DFT results

Formula  Space group  System  Method  Result
iridium (Ir)  #225  cleavage along a (111) plane decorated with H interstitials, 7.82 H per nm² or 1 per 2 primitive cells of the plane, neutral cell, cut between atomic planes 2.22 Å apart  r2SCAN  energy per unit area to pull the two half-crystals rigidly apart by 2.2 Å 3.218 J/m2; rigid separation energy in the large-separation limit 3.413 J/m2
ruthenium (Ru)  #194  (0001) cleavage through a layer of substitutional Pd on Ru sites, 3.95 Pd per nm² or 1 per 4 primitive cells of the plane, neutral cell, cut between atomic planes 2.13 Å apart  r2SCAN  energy per unit area to pull the two half-crystals rigidly apart by 0.25 Å 0.441 J/m2; energy per unit area to pull the two half-crystals rigidly apart by 0.45 Å 1.111 J/m2; energy per unit area to pull the two half-crystals rigidly apart by 0.53 Å 1.398 J/m2; energy per unit area to pull the two half-crystals rigidly apart by 0.65 Å 1.827 J/m2; energy per unit area to pull the two half-crystals rigidly apart by 0.9 Å 2.662 J/m2; energy per unit area to pull the two half-crystals rigidly apart by 1.4 Å 3.912 J/m2